When Bi2ZrTi3P2 (P-6m2, no. 187) (P3m1 configuration, 23% heteroatomic pairs) is calculated with r2SCAN-L (remark: doubtful: it includes the strain energy of another functional's geometry), the E − E(P3m1 order, 27% unlike pairs) is 1.679 meV/atom.